First-principles data

When zirconium monobromide (ZrBr) (R-3m, rhombohedral) is calculated with rev-vdW-DF2, the shortest bromine-zirconium distance is 2.775 Å and the minimum Zr-Zr distance is 3.089 Å.